Computed values

formula	system	functional	remark	Bader charge of Ti (ground state) [e]	Bader charge of Ti (with the core hole, counting its charge) [e]
bare TiN(100)	surface Ti atom (bonded to 5 N, and to Sn of the adsorbate; 0.1 Å below the adsorbate-free surface's top heavy atom) beside reacted Sn(NMe2)4 (split into C6H18N3Sn (on Ti) and C2H6N (on Ti)), coverage 0.86 per nm²	r2SCAN on r2SCAN+rVV10 geometries	other products may be lower	1.77	1.39